r2SCAN-D4//ωB97X-D3(BJ) predicts that the gas-phase dissociative electron attachment e⁻ + Sn(nBu)Cl3 → SnCl3 + nBu⁻ (remark: not checked against measurements) has a thermochemical threshold Eth(0 K) of 2.72 eV.
B2GP-PLYP-D3(BJ)//ωB97X-D3(BJ) predicts that the gas-phase dissociative electron attachment e⁻ + BCl2(SMe) → BCl2 + SMe⁻ (remark: not checked against measurements) has a thermochemical threshold Eth(0 K) of 2.66 eV.
ωB97M-V//ωB97X-D3(BJ) gives the gas-phase dissociative electron attachment e⁻ + GaBr3(PMe3) → GaBr2(PMe3)⁻ + Br (remark: not checked against measurements) a thermochemical threshold Eth(0 K) of 1.39 eV.
PBE0-D3(BJ)//ωB97X-D3(BJ) predicts that the gas-phase dissociative electron attachment e⁻ + Te(OH)(OEt) → Te(OEt) + OH⁻ (remark: not checked against measurements) has a thermochemical threshold Eth(0 K) of 1.19 eV.
CCSD(T)//ωB97X-D3(BJ) gives the gas-phase dissociative ionization e⁻ + MnOF2 → MnOF⁺ + F + 2 e⁻ (remark: not checked against measurements; some of this molecule's thresholds have a large triples correction; spin-contaminated) a thermochemical threshold Eth(0 K) of 14.60 eV.
PBE0-D3(BJ)//ωB97X-D3(BJ) predicts that the gas-phase dissociative electron attachment e⁻ + ZnMe(vinyl) → ZnMe⁻ + C2H3 (remark: not checked against measurements) has a thermochemical threshold Eth(0 K) of 2.59 eV.
B2GP-PLYP-D3(BJ)//ωB97X-D3(BJ) predicts that gas-phase negative ion formation via e⁻ + MoS2 → MoS⁻ + S (remark: not checked against measurements; spin-contaminated) has a thermochemical threshold Eth(0 K) of 3.48 eV.
CCSD(T)//ωB97X-D3(BJ) gives the gas-phase dissociative electron attachment e⁻ + CH2FCH=CH2 → C2H3⁻ + CH2F (parent molecule: 3-fluoropropene) (remark: not checked against measurements) a thermochemical threshold Eth(0 K) of 3.65 eV.
ωB97M-V//ωB97X-D3(BJ) predicts that the gas-phase dissociative electron attachment e⁻ + ZnF(OH) → ZnF⁻ + OH (remark: not checked against measurements) has a thermochemical threshold Eth(0 K) of 2.14 eV.
r2SCAN-D4//ωB97X-D3(BJ) predicts that gas-phase negative ion formation via e⁻ + SnCl2Br2 → SnClBr2⁻ + Cl (remark: not checked against measurements) has a thermochemical threshold Eth(0 K) of -0.51 eV.
ωB97M-V//ωB97X-D3(BJ) gives the reaction TeO(OH)2(g) + e⁻ → Te(OH)2⁺(g) + O⁻(g) + e⁻ (remark: not checked against measurements) a thermochemical threshold Eth(0 K) of 10.92 eV.
ωB97M-V//ωB97X-D3(BJ) gives the gas-phase dissociative electron attachment e⁻ + Si(nBu)Cl2 → SiCl2 + nBu⁻ (remark: not checked against measurements) a thermochemical threshold Eth(0 K) of 1.82 eV.
PBE0-D3(BJ)//ωB97X-D3(BJ) predicts that the gas-phase ion-pair formation e⁻ + AlCl2(NSi2H6) → AlCl(NSi2H6)⁺ (rearranged) + Cl⁻ + e⁻ (remark: not checked against measurements) has a thermochemical threshold Eth(0 K) of 8.28 eV.
CCSD(T)//ωB97X-D3(BJ) predicts that the reaction RuClBr3(g) + e⁻ → RuBr3⁺(g) + Cl⁻(g) + e⁻ (remark: not checked against measurements; some of this molecule's thresholds have a large triples correction; a ground state's spin is unsure) has a thermochemical threshold Eth(0 K) of 8.08 eV.
r2SCAN-D4//ωB97X-D3(BJ) gives the gas-phase dissociative ionization e⁻ + IrMeCl → IrCl + CH3⁺ + 2 e⁻ (remark: not checked against measurements; a ground state's spin is unsure) a thermochemical threshold Eth(0 K) of 12.78 eV.
B2GP-PLYP-D3(BJ)//ωB97X-D3(BJ) predicts that the ionizing electron–MnBr(CO)4 collision in the gas phase that yields the MnBr(CO)3 cation, a neutral CO fragment and 2 free electrons (remark: not checked against measurements) has a thermochemical threshold Eth(0 K) of 8.96 eV.
B2GP-PLYP-D3(BJ)//ωB97X-D3(BJ) gives the gas-phase ion-pair formation e⁻ + Hf(OMe)4(AsH3) → Hf(OMe)3(AsH3)⁺ + OCH3⁻ + e⁻ (remark: not checked against measurements) a thermochemical threshold Eth(0 K) of 8.06 eV.
B2GP-PLYP-D3(BJ)//ωB97X-D3(BJ) predicts that the gas-phase ion-pair formation e⁻ + 4-MeOC6H4NH2 → C7H8NO⁺ (SMILES COc1ccc([NH])cc1) + H⁻ + e⁻ (parent molecule: 4-methoxyaniline) (remark: not checked against measurements) has a thermochemical threshold Eth(0 K) of 10.17 eV.
B2GP-PLYP-D3(BJ)//ωB97X-D3(BJ) predicts that the gas-phase dissociative ionization e⁻ + SiMeF → SiMe + F⁺ + 2 e⁻ (remark: not checked against measurements) has a thermochemical threshold Eth(0 K) of 23.63 eV.
CCSD(T)//ωB97X-D3(BJ) gives the reaction CH3F(g) + e⁻ → CH2F⁺(g) + H⁻(g) + e⁻ (remark: not checked against measurements) a thermochemical threshold Eth(0 K) of 12.56 eV.
ωB97M-V//ωB97X-D3(BJ) gives the gas-phase dissociative ionization e⁻ + AsHPh → AsH⁺ + Ph + 2 e⁻ (remark: not checked against measurements) a thermochemical threshold Eth(0 K) of 12.53 eV.
r2SCAN-D4//ωB97X-D3(BJ) gives La⁺ production in the gas phase through e⁻ + LaF → La⁺ + F + 2e⁻ (remark: not checked against measurements; an atom's spin-orbit lowering may be too small) a thermochemical threshold Eth(0 K) of 12.15 eV.
CCSD(T)//ωB97X-D3(BJ) gives the gas-phase dissociative electron attachment e⁻ + SnHMe3 → SnMe3⁻ + H (remark: not checked against measurements) a thermochemical threshold Eth(0 K) of 1.64 eV.
ωB97M-V//ωB97X-D3(BJ) gives the gas-phase dissociative ionization e⁻ + Ta(OEt)3 → Ta(OEt)2⁺ + OEt + 2 e⁻ (remark: not checked against measurements; a ground state's spin is unsure; spin-contaminated; a structure keeps a stray imaginary mode) a thermochemical threshold Eth(0 K) of 11.24 eV.